AlCu2AuMg4 in #12 by HISS => density of electronic states g(E) within roughly 0.4 eV on either side of the Fermi level 0.238 states/eV per atom
Al2Ga2Mg in #139, (100)-oriented surface, 4.1 Å thick by HISS => calculated Eg 0.00 eV
NiMg5 in #123 by PBEsol => mean atomic volume 19.3 Å³ per atom
MnTi3C2As2 in P3m1, B substituting for C (next to 3 Mn and 3 Ti), 1 in 8 by r²SCAN+rVV10 => density of electronic states g(E) within roughly 0.4 eV on either side of the Fermi level 0.437 states/eV per atom, spin polarization near the Fermi level -12.94 %, total spin moment ms of the cell 7.751 Bohr magnetons, largest local magnetic moment (spin contribution) 2.528 Bohr magnetons